First-principles data

r²SCAN run on hexagonal Be4Zr3Si2 (No. 189) finished: shear modulus G = 115 GPa, modulus of elasticity in tension = 270 GPa
r²SCAN run on FeCuC (P-1) finished: volumetric mass density = 6.53 g/cm^3, E_compound − E_competing phases = 65 meV/atom, E_coh per atom = 5.33 eV atom⁻¹, D(EF) = 0.36 per eV per atom
r²SCAN run on NaCaAs (P-62m) finished: shear modulus G = 32 GPa, modulus of elasticity in tension = 76 GPa
r2SCAN+rVV10 run on cubic SnCuMg2 (No. 216) finished: calculated band gap Eg = 0.00 eV
r²SCAN run on tetragonal Be8SiC5 (No. 115) finished: cell volume per atom = 7.2 Å³/atom
r2SCAN+rVV10 run on triclinic TaMgNa3O5(2-11) slab (No. 2) finished: IP = 4.73 eV
r2SCAN+rVV10 run on hexagonal SnS2(0001) slab (No. 194) finished: specific surface energy = 0.15 J/m2
r²SCAN run on Na2Rh2Ga2B (I4/mmm) finished: total magnetic moment per atom = 0.00 μ_B/atom
r²SCAN run on trigonal Zn2N (No. 164) finished: formation energy per atom = 0.06 eV atom⁻¹
LDA against the same mixture relaxed again run on triclinic FeCoLi4S4 (No. 1), compare: mixture finished: LDA energy relative to the mixture of competing phases = 116 meV/atom
r2SCAN+rVV10 run on monoclinic Nb2Zn2Se5 (No. 12) finished: total magnetic moment per atom = 0.00 μ_B/atom
DD-RSH-CAM with spin-orbit coupling run on chalcopyrite GaLiTe2 (No. 122) finished: calculated DD-RSH-CAM direct–fundamental gap difference Eg,dir − Eg = 0.12 eV